Computed values

WTiSSe₃ (P3m1, trigonal) | DFT-PBEsol | electronic DOS in a window of about ±0.2 eV centered on the Fermi energy 0.336 states/eV per atom
YCa₂S₃ (P3̄m1, trigonal) | r²SCAN+D3(BJ) | electronic DOS in a window of about ±0.2 eV centered on the Fermi energy 0.215 states/eV per atom
Cu₂AuSiS₄ (I4̄2m, tetragonal) | HSEsol+SOC | electronic DOS in a window of about ±0.2 eV centered on the Fermi energy 0.488 states/eV per atom
Mn₃Al₂Hf (P4/mmm, tetragonal), +5.4% shear, axes [100] and [001] | AM05 | electronic DOS in a window of about ±0.2 eV centered on the Fermi energy 1.079 states/eV per atom | spin polarization P close to the Fermi level -38.08 % | maximum site-projected spin moment 2.753 μ_B
ordered Sr₁.₅Ca₀.₅Mg (P4/mmm, tetragonal) | DFT-PBEsol | electronic DOS in a window of about ±0.2 eV centered on the Fermi energy 0.957 states/eV per atom | G_VRH 10.72 GPa | E_VRH 26.88 GPa | elastic constant C11 26.53 GPa | elastic constant C12 13.93 GPa | elastic constant C13 14.80 GPa
Zr₂CO (R3̄m, rhombohedral), at 6 GPa | DFT-PBEsol | electronic DOS in a window of about ±0.2 eV centered on the Fermi energy 0.291 states/eV per atom | avg. Fermi velocity v_F 6.915 10⁵ m/s | orientationally averaged unscreened plasma frequency 6.226 eV | free-carrier plasma energy in the ab plane 7.017 eV | Drude plasma energy ħω_p along the c axis 4.218 eV | product of resistivity and electron mean free path, averaged over directions 10.77 10⁻¹⁶ Ω m²
SnAu₅ (R32, rhombohedral), under uniaxial strain of +1.5% in the [0001] direction, other dimensions fixed | PBEsol+D3(BJ) | electronic DOS in a window of about ±0.2 eV centered on the Fermi energy 0.278 states/eV per atom
Au₂PtTi (P4/mmm, tetragonal) | DFT-PBEsol (remark: doubtful: two programs disagree under PBEsol) | electronic DOS in a window of about ±0.2 eV centered on the Fermi energy 1.307 states/eV per atom | maximum site-projected spin moment 0.972 μ_B | free-carrier plasma energy in the ab plane 4.049 eV | Drude plasma energy ħω_p along the c axis 3.121 eV | product of resistivity and electron mean free path, averaged over directions 11.24 10⁻¹⁶ Ω m² | ρ_0λ within the basal plane 10.19 10⁻¹⁶ Ω m²